Calculated properties

YIrC in P4/mmm, No. 123 by r2SCAN+rVV10 => net magnetic moment 0.0 μB per atom
Al2VO4(PO4) in C2, No. 5 by PBE0 => formation energy -2.8 eV per atom